{"formula": "ScLuF6", "sg": "Fm-3m", "xc": "PBE0", "mean atomic volume [Å3/atom]": 18}
{"formula": "NbCaCsO4", "sg": "I-4", "xc": "the learned potential PET-MAD, at its own relaxed structure and not DFT's", "volume after relaxation with a machine learning potential [Å3/atom]": 23.58, "MLFF-predicted E_form after MLFF relaxation [eV per atom]": -2.805, "MLIP energy above competing phases (MLIP-relaxed structures) [meV/atom]": 102}
{"formula": "AgThPO", "sg": "P4/nmm", "xc": "r²SCAN", "volumetric mass density [g/cm3]": 9.20, "E_compound − E_competing phases [meV/atom]": -13, "E_coh per atom [eV per atom]": 5.83}
{"formula": "MoAs3", "sg": "P21/m", "xc": "r²SCAN", "volumetric mass density [g/cm3]": 6.82, "E_compound − E_competing phases [meV/atom]": 152, "E_coh per atom [eV per atom]": 3.61, "density of states at the Fermi level [per eV per atom]": 0.51}
{"formula": "Al2Zn2Pu", "sg": "I4/mmm", "xc": "GGA-PBE", "highest magnetic moment on any atom [μB]": 5.13, "magnetization [T]": 0.00, "absolute value of the spin polarization at EF [%]": 0.0, "energy gain of the FM state over the most stable alternative spin configuration [meV per magnetic atom]": -12}
{"formula": "NiMnHf2", "sg": "Fm-3m", "xc": "r²SCAN", "mean atomic volume [Å3/atom]": 16}
{"formula": "Si3KrO6", "sg": "R-3m", "xc": "r²SCAN", "enthalpy of formation [eV per atom]": -2.7}
{"formula": "CrMnLiF6", "sg": "P321", "xc": "r²SCAN+U", "mean atomic volume [Å3/atom]": 11}
{"formula": "VAgK2Se4", "sg": "Fddd", "xc": "r²SCAN+rVV10", "volumetric mass density [g/cm3]": 4.10, "E_coh per atom [eV per atom]": 3.58}
{"formula": "Ta6BP2", "sg": "P-62m", "xc": "r²SCAN", "computed band gap [eV]": 0.0}
{"formula": "Li2NaSi", "sg": "F-43m", "xc": "GGA-PBE", "magnetic moment [μ_B/atom]": 0.0}
{"formula": "Co2CeP4", "sg": "I4/mmm", "xc": "r²SCAN", "volumetric mass density [g/cm3]": 5.63, "E_compound − E_competing phases [meV/atom]": 115, "E_coh per atom [eV per atom]": 4.62, "density of states at the Fermi level [per eV per atom]": 0.49}